{"compound": "the reaction Ru(EtCp)2* → Ru(EtCp)* + (EtCp)* on Ru(0001) precovered with 7.5 CO per nm²", "system": "1.59 nm² cell", "method": "rev-vdW-DF2", "remark": "DFT didn't follow the whole path", "transition-state Ru–C bond length for the bond being broken [Å]": 2.28, "ν_imag of the transition state (magnitude, slab frozen) [cm^-1]": 74, "net atomic Bader charges summed over the adsorbate in the transition state [e]": 0.41, "zero-point energy contribution to the forward activation barrier [eV]": -0.06}